First-principles data

Within DFT (LDA), 6L WSe2 (AbA/BcB/CaC/AbA/CaC/AbA) (sites labeled bottom to top, uppercase for anions and lowercase for cations) (remark: not checked against measurements) is found to have an out-of-plane distance between the interfacial atomic planes of layers 1 and 2 from the bottom of 3.076 Å, an out-of-plane distance between the interfacial atomic planes of layers 2 and 3 from the bottom of 3.086 Å, an out-of-plane distance between the interfacial atomic planes of layers 3 and 4 from the bottom of 3.088 Å, an out-of-plane distance between the interfacial atomic planes of layers 4 and 5 from the bottom of 3.087 Å and an out-of-plane distance between the interfacial atomic planes of layers 5 and 6 from the bottom of 3.079 Å.
Within rev-vdW-DF2 on r²SCAN+rVV10 geometries, one K atom on free-standing monolayer 1H-MoS2 with O substituting both S atoms of one column (remark: the same calculation in r2SCAN+rVV10 missed its lab check) is found to have an adsorption energy at the most stable site, relative to the isolated atom (positive = bound) of 2.05 eV, a transition-state energy relative to the isolated atom, for passage through the sheet of 7.21 eV, an energy of the lowest-energy site referenced to the adatom on the pristine sheet of -0.44 eV and an energy change from an adatom on the pristine sheet to the transition state for crossing the sheet of 8.82 eV.
Within HSE06 (partly with r²SCAN force constants) + T-matrix, interstitial B in wurtzite AlN in P63mc (charge +1) (remark: not checked against measurements; the defect's scattering is probably a little low; a charged defect's resonance can depend on the cell's size) is found to have a minimum resonant phonon-scattering frequency, sharp or broad, from the phase shifts δ(ω) of 5.4 THz.
Within DFT (LDA), P42/nmc tetragonal HfO2 containing 6.25% calcium and 12.5% niobium on the metal sites (zero pressure, one Hf26Nb4Ca2O64 SQS) (remark: not checked against measurements; the tetragonal cell is distorted, and is tetragonal only on average) is found to have a shortest pseudocubic lattice parameter of 5.010 Å, a pseudocubic lattice parameter bpc, with apc ≤ bpc ≤ cpc of 5.029 Å and a pseudocubic long-axis length of 5.117 Å.
Within HSE06 on r²SCAN geometries, a Ga atom (bonded to 5 O; to 4 O without the defect; 3.78 Å from the defect) at an O vacancy holding two H (charge 0; as two H on metals; the missing O was bonded to 3 Ga; nearest metals Ga at 1.6 Å, Ga at 2.0 Å, Ga at 2.1 Å, Ga at 3.0 Å and Ga at 3.6 Å) in amorphous form of Ga2O3 (remark: such values missed their lab check; a learned potential made the glass) is found to have a gallium-71 quadrupolar coupling C_Q of -18.5 MHz.
Within rev-vdW-DF2, the reaction Co(iPr-amd)2(g) + 9/5 SiH(CH3)3(g) → Co(s) + 9/5 Si(CH3)3(N(C(CH3)(NCH(CH3)2))(CH(CH3)2))(g) + 2/5 HCN(g) + 6/5 CH4(g) (iPr-amd: N,N'-diisopropylacetamidinate) (remark: this method missed its lab check, putting depositions too far uphill) is found to have a reaction energy (electronic) of -2.14 eV, a ΔG_rxn (200 °C, each gas at 1 bar) of -2.40 eV, a ΔG_rxn (300 °C, each gas at 1 bar) of -2.47 eV and a ΔG_rxn (400 °C, each gas at 1 bar) of -2.54 eV.
Dissolved Co in NbSi2 in P6222 (rich limits set by the pure elements or spontaneous vacancies, ignoring other compounds) was studied in DFT-r2SCAN (remark: this method missed its lab check), where its activation energy for Si-vacancy-mediated diffusion at equilibrium under Nb-rich conditions, referenced to the most stable site equals 2.20 eV and its equilibrium activation energy Q for diffusion via Si vacancies in the Si-rich limit, measured from its lowest-energy site equals 3.52 eV.
A nearest-neighbor Ga_Hf–Y_Zr pair in ordered Hf0.5Zr0.5O2 in Pc, monoclinic (chemically ordered alloy, most stable configuration at every charge state) was studied in DD-r²SCAN (remark: not checked against measurements), where its algebraically smallest eigenvalue of Pij, the elastic dipole tensor, in the 0 charge state (positive if the crystal expands) equals 5.8 eV, its intermediate eigenvalue of the elastic dipole tensor in charge state 0 (positive for lattice expansion) equals 13.7 eV and its highest principal component of the elastic dipole tensor, P_max (charge state 0, positive for expansion of the host) equals 16.3 eV.
Within DFT-PBEsol, perovskite SrZrO3 with 6 Zr replaced by Sn in a supercell of 8 formula units (single quasirandom configuration, fully relaxed at zero pressure) (remark: not checked against measurements) is found to have an excess energy over a mechanical mixture of 0.25 perovskite SrZrO3 and 0.75 perovskite SrSnO3 of -32.3 meV per formula unit.
Within DFT-r2SCAN, a self-supporting film (orientation (110), thickness 1.13 nm) of ZrN in Fm-3m, cubic (7-layer slab) (remark: magnetic here, unlike the bulk, perhaps spuriously) is found to have a maximum atomic magnetic moment of 0.27 μ_B, a min. on-site moment μ_min (negative if antiparallel to μ_max) of -0.01 μ_B and a net magnetic moment per 14-atom cell (sum of atomic moments) of 0.55 μ_B.
solid TiZr(C5H11NO2)3(C3H7O)2 (C5H11NO2 has SMILES CN(CC[O-])CC[O-], C3H7O has SMILES CCC[O-]) (molecular crystal, space group C2/c, 4 formula units per primitive cell, an ordered model of a disordered crystal) was studied in rev-vdW-DF2 (remark: this method missed its lab check on differences between like compounds; this functional's sublimation energies depend on the pseudopotentials), where its static sublimation energy without vibrational contributions equals 175.7 kJ mol⁻¹, its sublimation enthalpy at 298 K, estimated as the static lattice energy magnitude minus 2RT equals 170.7 kJ mol⁻¹, its crystal dissociation energy into unrelaxed monomers equals 194.9 kJ mol⁻¹ and its negative of the intramolecular strain energy in the crystal equals -19.2 kJ mol⁻¹.
Within BEEF-vdW on rev-vdW-DF2 geometries, an ordered monolayer of the carboxylic acid C5H10O2 (R-COOH → RCOO* + ½ H2, R = butyl) on bare Nb(110) (5.21 molecules per nm², 2 per cell) (remark: not checked against measurements; a carboxylate has bent over, and binds through its carbon too) is found to have a reaction energy per molecule relative to the uncoated surface and gas-phase molecules (negative = favorable) of -2.67 eV.